First-principles data

Formula  Space group  System  Theory  Result
Rb2CaMgSb2  P-4m2  -  PET-OMat-S+D3(BJ) (machine-learned potential)  G_Hill 11.51 GPa; Hill-averaged Young's modulus 29.31 GPa; C11 42.28 GPa; C12 9.79 GPa; C13 13.94 GPa; C33 34.75 GPa
Y2SiCrO8  I-4  at a pressure of 2 GPa  r2SCAN  threshold energy for strong absorption (10 per micrometer) 2.084 eV; reflectance at 589 nm 21.21 %; real part of the complex refractive index at 589 nm 2.601; 589 nm extinction coefficient 0.488; real part of the complex refractive index at 193 nm 2.220; 193 nm extinction coefficient 0.526